First-principles data

According to r²SCAN+D3(BJ)-ATM+SOC, trigonal Ga2Ir2MgY (space group P-3m1, No. 164) (under biaxial strain of +2% in the (0001) plane, other dimensions fixed) has a density of states within about 0.2 eV of the Fermi energy of 0.249 states/eV per atom, an energy relative to the unstrained structure of 15.40 meV/atom and a mean in-plane stress σ_∥ (positive = tensile) of 6.646 GPa.
At the TM level, tetragonal ordered AlSb0.5As0.5 (space group P4/mmm, No. 123) shows a density of states within about 0.2 eV of the Fermi energy of 0.504 states/eV per atom and a Fermi velocity averaged over the Fermi surface of 6.196 10⁵ m/s.
At the hybrid DFT (HSE06) level, monoclinic GeMoSi (space group C2/c, No. 15) shows a density of states within about 0.2 eV of the Fermi energy of 0.129 states/eV per atom.
According to DFT (r2SCAN), monoclinic C2TaZr2 (space group C2/c, No. 15) has a density of states within about 0.2 eV of the Fermi energy of 0.351 states/eV per atom.
At the hybrid DFT (HSE06) level, orthorhombic ordered YP0.25Sb0.75 (space group Cmmm, No. 65) shows a density of states within about 0.2 eV of the Fermi energy of 0.084 states/eV per atom.
At the r²SCAN+rVV10 level, HfTiMo2Si4 (space group Pm) shows a density of states within about 0.2 eV of the Fermi energy of 0.422 states/eV per atom.
At the DFT (LDA) level, tetragonal Hf3Si2 (space group P4/mbm, No. 127) (biaxial ε_∥ = -1%, (110) plane) shows a density of states within about 0.2 eV of the Fermi energy of 0.719 states/eV per atom.
At the MGGAC level, tetragonal diplatinum silicide (space group I4/mmm, No. 139) shows a density of states within about 0.2 eV of the Fermi energy of 0.238 states/eV per atom and a Fermi velocity averaged over the Fermi surface of 11.07 10⁵ m/s.